{"formula": "GeSb₄Se₇", "sg": "No. 164", "xc": "r2SCAN+rVV10", "mass density [g/cm³]": 5.85, "decomposition energy ΔEd (compound minus competing phases) [meV atom⁻¹]": 25, "cohesive energy (E_coh) [eV/atom]": 3.10}